First-principles data

r2SCAN+rVV10 run on C₂H₂ adsorbed on hydroxylated α-cristobalite SiO₂(101) with 4.9 single Si–OH groups per nm², coverage 0.61 per nm², intact (remark: at best metastable, as a reacted form is lower in r2SCAN+rVV10) finished: E_vac(after adsorption) − E_vac(before adsorption) = -0.25 eV